Simulation summary

At the r2SCAN+SOC level, Rh2CdAu3Zn6 (I4mm, #107) shows an atomic volume of 15.1 Å^3/atom.